Computed values

Formula & Symmetry & Case & Functional & Remark & Result \\
\hline
Nb2Mn3Al & P4/mmm & - & BLYP & - & density of states within about 0.2 eV of the Fermi level 1.051 states/eV per atom; spin polarisation near the Fermi level -73.79 %; largest spin moment on one atom 1.072 μB \\
RuLaLiCsO$_6$ & F$\bar{4}$3m & - & SCAN+rVV10 & - & density of states within about 0.2 eV of the Fermi level 0.526 states/eV per atom \\
Sn$_2$Au$_2$Y & P4/nmm & - & HSE06 hybrid DFT & - & density of states within about 0.2 eV of the Fermi level 0.256 states/eV per atom \\
AlAuV$_4$B$_2$ & P$\bar{6}$m2 & at the lattice parameters of V$_4$AuAlC$_2$ & OFR2 & - & density of states within about 0.2 eV of the Fermi level 0.429 states/eV per atom \\
Ru$_7$V & Fm$\bar{3}$m & - & optB86b-vdW & doubtful & density of states within about 0.2 eV of the Fermi level 1.030 states/eV per atom \\
TaCu & Cmcm & - & DFT (PBEsol) & - & density of states within about 0.2 eV of the Fermi level 0.712 states/eV per atom; mean Fermi velocity 3.679 10⁵ m/s; shear modulus (Hill average) 59.96 GPa; Young's modulus (Hill average) 163.0 GPa; Poisson's ratio (Hill average) 0.359; longitudinal speed of sound in a polycrystal 4.422 km/s \\
Na$_2$Hg$_2$GeSn & P$\bar{6}$m2 & - & AM05 & - & density of states within about 0.2 eV of the Fermi level 0.324 states/eV per atom \\
RhPdNi2Sn2 & P4mm & - & DFT (PBEsol) & - & density of states within about 0.2 eV of the Fermi level 0.473 states/eV per atom \\
Fe$_3$VZr$_2$ & R$\bar{3}$m & magnetic ordering: UUD & DFT (PBEsol) & - & density of states within about 0.2 eV of the Fermi level 1.160 states/eV per atom; largest spin moment on one atom 0.000 μB; energy relative to the parallel start 20.89 meV per Fe atom \\
FeZr$_2$Hf$_4$As$_2$ & Amm2 & - & HSE12 & - & density of states within about 0.2 eV of the Fermi level 0.395 states/eV per atom \\
Heusler AlRu$_2$Ti & Fm$\bar{3}$m & - & SOGGA & - & density of states within about 0.2 eV of the Fermi level 0.905 states/eV per atom; mean Fermi velocity 3.387 10⁵ m/s; shear modulus (Hill average) 104.3 GPa; Young's modulus (Hill average) 272.4 GPa; elastic constant C11 365.9 GPa; elastic constant C12 166.6 GPa \\
AlPt$_7$ & Fm$\bar{3}$m & at p = 6 GPa & MS0 & doubtful & density of states within about 0.2 eV of the Fermi level 0.964 states/eV per atom \\
Al$_3$Co$_4$Si & R3 & under +3.6% shear between [1$\bar{1}$00] and [0001] & HSE06 hybrid DFT & - & density of states within about 0.2 eV of the Fermi level 0.414 states/eV per atom; energy relative to the unstrained cell 4.967 meV/atom; shear stress 4.029 GPa \\
LaPtPb2Si & I4mm & -2.4% uniaxial strain along [110] & DFT (PBEsol) & - & density of states within about 0.2 eV of the Fermi level 0.341 states/eV per atom; energy relative to the unstrained cell 3.578 meV/atom; uniaxial stress, positive in tension -2.045 GPa \\
PtIr$_5$ & Cmmm & - & AM05 & - & density of states within about 0.2 eV of the Fermi level 1.044 states/eV per atom \\
VTaHf$_5$C$_3$ & P3m1 & at p = 4.5 GPa & WC & - & density of states within about 0.2 eV of the Fermi level 0.617 states/eV per atom; spin polarisation near the Fermi level 3.30 %; largest spin moment on one atom 0.938 μB \\
AgIn$_2$Sb & Amm2 & - & r2SCAN meta-GGA & doubtful & density of states within about 0.2 eV of the Fermi level 0.260 states/eV per atom \\
MgGaB4 & Immm & - & DFT (PBEsol) & - & density of states within about 0.2 eV of the Fermi level 0.184 states/eV per atom \\
Fe$_2$Zr$_2$Ta$_3$ & C2/m & +1.2% (001) biaxial strain & r2SCAN meta-GGA & - & density of states within about 0.2 eV of the Fermi level 0.889 states/eV per atom; energy relative to the unstrained cell 2.593 meV/atom; mean in-plane stress, positive in tension 1.689 GPa \\
Sc$_4$AsSb$_2$Bi & P2/m & at p = 1.5 GPa & DFT (PBEsol) & - & density of states within about 0.2 eV of the Fermi level 0.191 states/eV per atom \\
Al$_5$Ru$_3$ & C2/m & - & DFT (PBEsol) & - & density of states within about 0.2 eV of the Fermi level 0.489 states/eV per atom \\
Cr$_2$Ti & Fd$\bar{3}$m & - & vdW-DF-C09 & - & density of states within about 0.2 eV of the Fermi level 0.527 states/eV per atom \\
SnMgLi$_2$ & F$\bar{4}$3m & - & DFT-LDA & - & density of states within about 0.2 eV of the Fermi level 0.079 states/eV per atom \\
AuAgPd$_8$ & P2/m & at the lattice parameters of Cu$_8$AgAu & DFT (PBEsol) & - & density of states within about 0.2 eV of the Fermi level 1.415 states/eV per atom; shear modulus (Hill average) 99.21 GPa; Young's modulus (Hill average) 276.6 GPa; Poisson's ratio (Hill average) 0.394; longitudinal speed of sound in a polycrystal 6.121 km/s; transverse speed of sound in a polycrystal 2.559 km/s \\